splitting of an acac ligand from adsorbed Mo(acac)3, giving adsorbed Mo(acac)2 and co-adsorbed acac, on the molybdenum (110) surface precovered with 4.6 CH3 per square nanometre, 1.75 nm² cell, acac: acetylacetonate | rev-vdW-DF2 (remark: this method missed its lab check on clean surfaces' barriers; any barrier to entering the layer is left out) | transition-state energy referenced to the vapor-phase reactant: -1.89 eV
surface reaction O2(ads) → 2 O(ads) on Rh(211) with 1.7 preadsorbed EtCp ligands per nm², 1.78 nm² cell | rev-vdW-DF2 (remark: this method missed its lab check on clean surfaces' barriers; any barrier to entering the layer is left out) | transition-state energy referenced to the vapor-phase reactant: -2.18 eV
the reaction CH3CH(CH3)OH* → CH3CH(CH2)OH* + H* on Ru(0001) precovered with 3.1 Me-amd per nm², 1.59 nm² cell, Me-amd: N,N'-dimethylacetamidinate | RPBE//rev-vdW-DF2 (remark: the barrier may be too high, as the path starts above the reactants' lowest state) | transition-state energy referenced to the vapor-phase reactant: 2.82 eV
the reaction Ir(cod)(Cp)* → Ir(cyclo[CCHCHCHCH])(cod)* + H* on Ir(211) precovered with 5.5 H per nm², 1.82 nm² cell, cod: 1,5-cyclooctadiene | r2SCAN+rVV10//rev-vdW-DF2 (remark: the same calculation in rev-vdW-DF2 missed its lab check on clean surfaces' barriers; the barrier may be far too high, as the path may not begin at the reactant's lowest pose) | transition-state energy referenced to the vapor-phase reactant: -2.53 eV